Calculated properties

According to HSE06, an O vacancy with added H near the interface of amorphous Al2O3 on amorphous SiO2 (1.7 Å into the amorphous SiO2 from interface 1) (remark: one site in one model; one charge is only metastable; this method missed its lab check) has a transition level above valence band of amorphous Al2O3 (+1/0) of 5.96 eV.